DFT results

Compound; Space group; System; Functional; Remark; Result
orthorhombic C2CoSc; #38; -; hybrid DFT (HSE06); -; compression modulus 197 GPa
tetragonal Ru2SbTi; #123; -; PBEsol+DMFT; -; "largest lasting magnetic moment of any d shell in the paramagnetic regime 0.104 Bohr magnetons; maximum equal-time d-shell moment 1.544 Bohr magnetons; quasiparticle mass renormalization 1.153"
trigonal AsIn4N3; #156; under uniaxial strain of -3.6% in the [0001] direction; r2SCAN+D3(BJ); -; atomic volume 17.8 Å3/atom
In3AlP3Sb; R3m; -; DFT-PBEsol; -; formation enthalpy -0.20 eV/atom
orthorhombic Al3As2Ga3P4; #25; -; DFT-PBEsol; without LO-TO splitting; highest optical phonon frequency at Γ 443 cm-1
tetragonal BGa3P4; #115; -; DFT (LDA); -; computed direct gap Eg,dir 0.492 eV
CaCdSn2P4; I-4; -; DFT (r2SCAN); -; atomic volume 27.3 Å3/atom
tetragonal Cu2GaIr; #123; -; optB88-vdW; -; "average DOS within approximately ±0.2 eV of the Fermi level 0.265 states/eV per atom; average electron speed at the Fermi level 6.528 10⁵ m/s"
monoclinic Se8Sn3Ti; #10; under uniaxial strain of +1.2% in the [100] direction; rVV10; -; atomic volume 26.1 Å3/atom
hexagonal N5Ta3W2; #187; -; SevenNet-0 (machine-learned potential); -; atomic volume 10.7 Å3/atom
hexagonal Ca2CuInP2; #187; -; vdW-DF2; doubtful: it relaxed to a cell whose proportions differ from the given one's by over 8%; computed Eg 0.00 eV
tetragonal Ag2Lu; #139; -; hybrid DFT (HSE06); without LO-TO splitting; highest optical phonon frequency at Γ 134 cm-1
orthorhombic CuNiRuTa; #47; biaxially strained by -2.4% in the (001) plane, cell otherwise fixed; PET-OMat-S (machine-learned potential); -; wavenumber of the lowest-lying optical phonon at the Brillouin zone centre (negative if imaginary) 143.6 cm-1
Zn4OTe2S; P-42m; -; SevenNet-0 (machine-learned potential); -; atomic volume 22.4 Å3/atom
tetragonal Al2FePd; #123; -; MACE-MPA-0 (machine-learned potential); -; "elastic constant C44 105.5 GPa; isotropic Poisson ratio (VRH) 0.281; longitudinal wave velocity of the polycrystalline aggregate 6.523 km s⁻¹; vt (polycrystal) 3.600 km s⁻¹; θD^el 509.5 K"
tetragonal Ga3LaSc2; #123; -1.6% (001) biaxial strain; PET-OMAD-S (machine-learned potential); -; wavenumber of the lowest-lying optical phonon at the Brillouin zone centre (negative if imaginary) 80.39 cm-1
Sb3GaAlN5; R3m; -; hybrid DFT (HSE06); -; atomic volume 15.1 Å3/atom
tetragonal In2N4ScY; #119; -; B1WC; -; computed Eg 2.10 eV
rhombohedral AuScTe2; #166; -; BEEF-vdW; -; formation enthalpy -0.72 eV/atom
monoclinic As2GaIn; #8; -; DFT (r2SCAN); -; atomic volume 25.5 Å3/atom
hexagonal MoP; -; -; DFT (r2SCAN); -; "in-plane ρ0 × λ (⊥ c) 13.19 10⁻¹⁶ Ω m²; ρλ along the c-axis 9.170 10⁻¹⁶ Ω m²"
rhombohedral ClMg2N; #166; -; hybrid DFT (HSE06); doubtful: it includes the strain energy of another functional's geometry; formation enthalpy -1.25 eV/atom
Zn4Te3Se; Amm2; -; PET-OMAD-S (machine-learned potential); without LO-TO splitting; highest optical phonon frequency at Γ 207 cm-1
LaPtAsO6; P312; on the lattice of LaPtSbO6; hybrid DFT (HSE06); -; computed Eg 3.81 eV